DFT results

At the DFT-LDA level, ordered CdS₀.₅Se₀.₅ [#123] (at 2 GPa) (remark: doubtful) shows a density of states within about 0.2 eV of the Fermi level of 0.147 states/eV per atom.